Simulation summary

Within r2SCAN, an α-In2Se3-type monolayer of In2S3 (at +4% biaxial strain, relaxed from a polar start, fourfold metal below and sixfold above) (remark: not checked against measurements) is found to have a VBM energy with the top-side vacuum level set to zero of -7.372 eV and a CBM energy referenced to the top-surface vacuum level of -6.129 eV.
monolayer Ga<sub>2</sub>Se<sub>3</sub> in the α-In<sub>2</sub>Se<sub>3</sub> structure (ε<sub>biaxial</sub> = +2%, optimised from a polar initial guess, 4-coordinated metal side down and 6-coordinated side up) was studied in PBEsol with spin-orbit coupling (remark: not checked against measurements), where its valence band maximum at 0.33 of the way from Γ to M relative to the upper vacuum level equals -6.149 eV and its E<sub>CBM</sub> at Γ w.r.t. the vacuum above the top surface equals -5.277 eV.
Within optB86b-vdW, a 5-layer stack of WS2 in AbA BcB CbC BcB CaC stacking (stacking listed bottom to top, anions in uppercase) (remark: not checked against measurements) is found to have a VBM energy with the top-side vacuum level set to zero of -5.394 eV and a CBM energy referenced to the top-surface vacuum level of -4.297 eV.
an α-phase In<sub>2</sub>Se<sub>3</sub> monolayer (ε<sub>biaxial</sub> = -4%, optimised from a polar initial guess, 4-coordinated metal side down and 6-coordinated side up) was studied in r²SCAN+rVV10 (remark: not checked against measurements; another form is lower than the polar one), where its valence band maximum at 0.12 of the way from Γ to M relative to the upper vacuum level equals -6.390 eV and its E<sub>CBM</sub> at Γ w.r.t. the vacuum above the top surface equals -5.181 eV.
Within rev-vdW-DF2, an AbA-CaC-AbA-stacked MoSe<sub>2</sub>/WSe<sub>2</sub>/WSe<sub>2</sub> heterotrilayer (bottom layer first) (site order bottom to top, uppercase = anion, coherently strained layers) (remark: not checked against measurements) is found to have a VBM energy with the top-side vacuum level set to zero of -5.180 eV and a CBM energy referenced to the top-surface vacuum level of -4.081 eV.
a 4-layer stack of BN in Ab Ca Ab Ba stacking (sites lettered from the bottom, anions in capitals) was studied in optB86b-vdW (remark: not checked against measurements), where its VBM energy with the top-side vacuum level set to zero equals -5.911 eV and its CBM energy referenced to the top-surface vacuum level equals -1.676 eV.
a 5-layer WSe<sub>2</sub> van der Waals homostructure with an AbA/BcB/CaC/AbA/BcB stacking pattern (stacking listed bottom to top, anions in uppercase) was studied in rev-vdW-DF2 (remark: not checked against measurements), where its VBM energy with the top-side vacuum level set to zero equals -5.169 eV and its CBM energy referenced to the top-surface vacuum level equals -4.148 eV.
a parallel heterobilayer of HfS<sub>2</sub> on GaS with AbbA BcA stacking (site order bottom to top, uppercase = anion, coherently strained layers) was studied in rev-vdW-DF2 with spin-orbit coupling (remark: not checked against measurements), where its VB maximum position w.r.t. the vacuum above the slab (at 0.20 of the Γ→K segment) equals -6.332 eV, its contribution of layer 1 from the bottom to the valence band maximum equals 83 %, its contribution of layer 2 from the bottom to the valence band maximum equals 17 %, its CBM energy at the M point referenced to the top-surface vacuum level equals -5.372 eV, its CBM weight on layer 1 from the bottom equals 1 % and its CBM weight on layer 2 from the bottom equals 99 %.
Within HSE06 on r²SCAN+rVV10 geometries, an antiparallel bilayer of WSi2N4 in AbBcBbA CbBaBbC stacking (stacking listed bottom to top, anions in uppercase) (remark: not checked against measurements) is found to have a vacuum-aligned VBM at Γ (upper-side vacuum) of -5.530 eV, a contribution of layer 1 from the bottom to the valence band maximum of 50 %, a contribution of layer 2 from the bottom to the valence band maximum of 50 %, a CBM energy at the K point referenced to the top-surface vacuum level of -2.824 eV, a CBM weight on layer 1 from the bottom of 50 % and a CBM weight on layer 2 from the bottom of 50 %.
Within r²SCAN+rVV10, an AbA-BcB-stacked bilayer of Janus MoSSe (S-Mo-Se, bottom to top) on MoSe<sub>2</sub> (site order bottom to top, uppercase = anion, coherently strained layers) (remark: not checked against measurements) is found to have a vacuum-aligned VBM at Γ (upper-side vacuum) of -4.837 eV, a contribution of layer 1 from the bottom to the valence band maximum of 54 %, a contribution of layer 2 from the bottom to the valence band maximum of 46 %, a CBM energy at the K point referenced to the top-surface vacuum level of -3.995 eV, a CBM weight on layer 1 from the bottom of 0.00 % and a CBM weight on layer 2 from the bottom of 100 %.
Within LDA, 5-layer MoS<sub>2</sub> with AbA CaC AbA CaC AbA stacking (stacking listed bottom to top, anions in uppercase) (remark: not checked against measurements) is found to have a VBM energy with the top-side vacuum level set to zero of -5.455 eV and a CBM energy referenced to the top-surface vacuum level of -4.642 eV.
Within r²SCAN+rVV10, a 6-layer stack of H-MoTe2 in AbA BcB AbA BcB AbA BcB stacking (stacking listed bottom to top, anions in uppercase) (remark: not checked against measurements) is found to have a vacuum-aligned VBM at Γ (upper-side vacuum) of -5.005 eV, a contribution of layer 1 from the bottom to the valence band maximum of 3 %, a contribution of layer 2 from the bottom to the valence band maximum of 18 %, a contribution of layer 3 from the bottom to the valence band maximum of 29 %, a contribution of layer 4 from the bottom to the valence band maximum of 32 % and a contribution of layer 5 from the bottom to the valence band maximum of 15 %.
Within r²SCAN+rVV10, the ML HfSe<sub>2</sub>/ML Ga<sub>2</sub>Se<sub>3</sub> vdW heterostructure (Ga<sub>2</sub>Se<sub>3</sub> in the polar α-In<sub>2</sub>Se<sub>3</sub> phase) (1×1/1×1 interface, polar sheet strained to commensurability, its P toward HfSe<sub>2</sub>, contact on its CN = 4 side) (remark: not checked against measurements; rough, as the gap is nearly or fully closed) is found to have a valence band maximum at 0.28 of the way from Γ to M relative to the upper vacuum level of -5.054 eV, a contribution of layer 1 from the bottom to the valence band maximum of 100 %, a contribution of layer 2 from the bottom to the valence band maximum of 0.00 %, a CBM energy at the M point referenced to the top-surface vacuum level of -4.989 eV, a CBM weight on layer 1 from the bottom of 1 % and a CBM weight on layer 2 from the bottom of 99 %.
few-layer MoSe<sub>2</sub> (8 layers, stacked AbA/BcB/CaC/AbA/BcB/CaC/AbA/BcB) (stacking listed bottom to top, anions in uppercase) was studied in rev-vdW-DF2 (remark: not checked against measurements), where its VBM energy with the top-side vacuum level set to zero equals -5.302 eV and its CBM energy referenced to the top-surface vacuum level equals -4.608 eV.
Within rev-vdW-DF2 with spin-orbit coupling, a parallel bilayer of boron phosphide on WS2 in AbA Ca stacking (site order bottom to top, uppercase = anion, coherently strained layers) (remark: not checked against measurements) is found to have a VB edge position at K relative to E<sub>vac</sub> on the upper side of -5.269 eV, a contribution of layer 1 from the bottom to the valence band maximum of 21 %, a contribution of layer 2 from the bottom to the valence band maximum of 79 %, a CBM energy at the K point referenced to the top-surface vacuum level of -4.360 eV, a CBM weight on layer 1 from the bottom of 6 % and a CBM weight on layer 2 from the bottom of 94 %.
an antiparallel bilayer of boron phosphide on MoS2 in AbA Cb stacking (site order bottom to top, uppercase = anion, coherently strained layers) was studied in optB86b-vdW (remark: not checked against measurements), where its VBM energy with the top-side vacuum level set to zero equals -5.292 eV and its CBM energy referenced to the top-surface vacuum level equals -4.377 eV.
Within HSE06 on r²SCAN+rVV10 geometries, the ML InSe/ML Al<sub>2</sub>Te<sub>3</sub> vdW heterostructure (Al<sub>2</sub>Te<sub>3</sub> in the polar α-In<sub>2</sub>Se<sub>3</sub> phase) (1×1/1×1 interface, polar sheet strained to commensurability, its P toward InSe, contact on its CN = 4 side) (remark: not checked against measurements) is found to have a valence band maximum at 0.26 of the way from Γ to M relative to the upper vacuum level of -4.438 eV, a contribution of layer 1 from the bottom to the valence band maximum of 100 %, a contribution of layer 2 from the bottom to the valence band maximum of 0.00 %, an E<sub>CBM</sub> at Γ w.r.t. the vacuum above the top surface of -4.022 eV, a CBM weight on layer 1 from the bottom of 6 % and a CBM weight on layer 2 from the bottom of 94 %.
a bilayer of WSSe (Se-W-S from the bottom) on MoSSe (S-Mo-Se from the bottom) in AbA BaB stacking (site order bottom to top, uppercase = anion, coherently strained layers) was studied in LDA (remark: not checked against measurements), where its VBM energy with the top-side vacuum level set to zero equals -5.926 eV and its CBM energy referenced to the top-surface vacuum level equals -4.658 eV.
the AbC BaC structure of the antiparallel (AP) bilayer with SnSe<sub>2</sub> above ZrSe<sub>2</sub> (site order bottom to top, uppercase = anion, coherently strained layers) was studied in r²SCAN+rVV10 (remark: not checked against measurements), where its vacuum-aligned VBM at Γ (upper-side vacuum) equals -6.066 eV, its contribution of layer 1 from the bottom to the valence band maximum equals 99 %, its contribution of layer 2 from the bottom to the valence band maximum equals 1 %, its CBM energy at the M point referenced to the top-surface vacuum level equals -5.307 eV, its CBM weight on layer 1 from the bottom equals 52 % and its CBM weight on layer 2 from the bottom equals 48 %.
a single-layer NbOI<sub>2</sub> sheet with the NbOI<sub>2</sub>-type lattice (at -2% strain along the metal-oxygen chain axis with the other axis held, relaxed from a polar start) was studied in r2SCAN (remark: not checked against measurements; it has no polar well), where its VBM energy with the top-side vacuum level set to zero equals -5.491 eV and its CBM energy referenced to the top-surface vacuum level equals -4.533 eV.
Within PBEsol, monolayer NbOBr<sub>2</sub> (NbOI<sub>2</sub> type) (biaxial strain of -4%, optimized from a polar starting geometry) (remark: not checked against measurements; it has no polar well) is found to have a VBM energy with the top-side vacuum level set to zero of -5.630 eV and a CBM energy referenced to the top-surface vacuum level of -4.943 eV.
Within PBEsol, an α-In2Se3-type monolayer of Ga2S3 (at +1% biaxial strain, relaxed from a polar start, fourfold metal below and sixfold above) (remark: not checked against measurements) is found to have a VBM energy with the top-side vacuum level set to zero of -6.849 eV and a CBM energy referenced to the top-surface vacuum level of -5.187 eV.
a stack of MoS2, WS2 and WS2 (bottom to top) in AbA BcB AbA stacking (site order bottom to top, uppercase = anion, coherently strained layers) was studied in r²SCAN+rVV10 (remark: not checked against measurements), where its vacuum-aligned VBM at Γ (upper-side vacuum) equals -5.387 eV, its contribution of layer 1 from the bottom to the valence band maximum equals 14 %, its contribution of layer 2 from the bottom to the valence band maximum equals 62 %, its contribution of layer 3 from the bottom to the valence band maximum equals 24 %, its CBM energy at the K point referenced to the top-surface vacuum level equals -4.359 eV and its CBM weight on layer 1 from the bottom equals 100 %.
an AbC AbC-stacked parallel SnS<sub>2</sub>-on-ZrS<sub>2</sub> heterobilayer (site order bottom to top, uppercase = anion, coherently strained layers) was studied in r²SCAN+rVV10 (remark: not checked against measurements), where its vacuum-aligned VBM at Γ (upper-side vacuum) equals -6.811 eV, its contribution of layer 1 from the bottom to the valence band maximum equals 99 %, its contribution of layer 2 from the bottom to the valence band maximum equals 1 %, its CBM energy at the M point referenced to the top-surface vacuum level equals -5.380 eV, its CBM weight on layer 1 from the bottom equals 78 % and its CBM weight on layer 2 from the bottom equals 22 %.
Within rev-vdW-DF2 with spin-orbit coupling, a bilayer of WSSe (S-W-Se from the bottom) on WSSe (Se-W-S from the bottom) in AbA CbC stacking (sites lettered from the bottom, anions in capitals) (remark: not checked against measurements) is found to have a vacuum-aligned VBM at Γ (upper-side vacuum) of -4.746 eV, a contribution of layer 1 from the bottom to the valence band maximum of 50 %, a contribution of layer 2 from the bottom to the valence band maximum of 50 %, a conduction-band minimum (CBM) located 0.55 of the way from Γ to K, measured from the upper-surface vacuum level of -3.686 eV, a CBM weight on layer 1 from the bottom of 50 % and a CBM weight on layer 2 from the bottom of 50 %.
Within LDA, two-layer HfSe<sub>2</sub> with antiparallel alignment and atomic planes ordered AbC AcB from bottom to top (4 GPa pressure applied perpendicular to the layers, first letter is the lowest site, anion sites in capitals) (remark: not checked against measurements) is found to have a VBM energy with the top-side vacuum level set to zero of -5.451 eV and a CBM energy referenced to the top-surface vacuum level of -5.263 eV.
a two-layer WSe<sub>2</sub>/WSSe heterostack (bottom to top: WSe<sub>2</sub>, then Se-W-S, on sites AbA CaC) (site order bottom to top, uppercase = anion, coherently strained layers) was studied in r²SCAN+rVV10 (remark: not checked against measurements), where its vacuum-aligned VBM at Γ (upper-side vacuum) equals -5.825 eV, its contribution of layer 1 from the bottom to the valence band maximum equals 22 %, its contribution of layer 2 from the bottom to the valence band maximum equals 78 %, its CBM energy at the K point referenced to the top-surface vacuum level equals -4.345 eV, its CBM weight on layer 1 from the bottom equals 0.00 % and its CBM weight on layer 2 from the bottom equals 100 %.
two-layer HfS<sub>2</sub> with antiparallel alignment and atomic planes ordered AbC AcB from bottom to top (8 GPa pressure applied perpendicular to the layers, first letter is the lowest site, anion sites in capitals) was studied in rev-vdW-DF2 (remark: not checked against measurements), where its VBM energy with the top-side vacuum level set to zero equals -6.429 eV and its CBM energy referenced to the top-surface vacuum level equals -5.350 eV.
Within PBEsol, monolayer NbOCl<sub>2</sub> (NbOI<sub>2</sub> type) (at +2% strain along the halogen-bridged axis with the other axis held, relaxed from a polar start) (remark: not checked against measurements) is found to have a VBM energy with the top-side vacuum level set to zero of -5.918 eV and a CBM energy referenced to the top-surface vacuum level of -5.173 eV.
Within HSE06 on r²SCAN+rVV10 geometries, monolayer GeS (SnS type) (relaxed from a polar start) (remark: not checked against measurements) is found to have a vacuum-aligned VBM at Γ (upper-side vacuum) of -5.551 eV and a conduction-band minimum (CBM) located 0.78 of the way from Γ to Y, measured from the upper-surface vacuum level of -3.148 eV.
Within optB86b-vdW, the ML BN/ML In<sub>2</sub>Te<sub>3</sub> vdW heterostructure (In<sub>2</sub>Te<sub>3</sub> in the polar α-In<sub>2</sub>Se<sub>3</sub> phase) (√3×√3 on 1×1 cells, rotated by 30°, the polar layer strained to fit, the polar layer's dipole towards BN, which lies on its fourfold side) (remark: not checked against measurements) is found to have a VBM energy with the top-side vacuum level set to zero of -4.568 eV and a CBM energy referenced to the top-surface vacuum level of -3.929 eV.
the AbC BaC structure of the antiparallel (AP) bilayer with PtSe<sub>2</sub> above SnS<sub>2</sub> (site order bottom to top, uppercase = anion, coherently strained layers) was studied in rev-vdW-DF2 (remark: not checked against measurements), where its VBM energy with the top-side vacuum level set to zero equals -5.847 eV and its CBM energy referenced to the top-surface vacuum level equals -5.637 eV.